| formula | system | method | remark | result |
|---|---|---|---|---|
| rutile GeO2 (P42/mnm) doped with H on 1.04% of the O sites (7.5×10²⁰ cm⁻³) | periodic array of neutral dopants, at the undoped r2SCAN lattice, no spin-orbit coupling | LAK on r2SCAN geometries | the same calculation in HSE06 missed its lab check | rise of the absorption edge (undoped host with as many electrons in rigid bands) 1.024 eV; optical effective mass (undoped host with as many electrons in rigid bands) 0.415 m_e; unscreened plasma energy (undoped host with as many electrons in rigid bands) 1.57 eV |
| GaSb (F-43m) with Zn on 3.12% of the Ga sites (5.5×10²⁰ cm⁻³) | periodic array of neutral dopants, at the undoped r2SCAN+rVV10 lattice, no spin-orbit coupling | r²SCAN | the same calculation in HSE06 missed its lab check | rise of the absorption edge (undoped host with as many holes in rigid bands) 0.487 eV; optical effective mass (undoped host with as many holes in rigid bands) 0.320 m_e; unscreened plasma energy (undoped host with as many holes in rigid bands) 1.54 eV |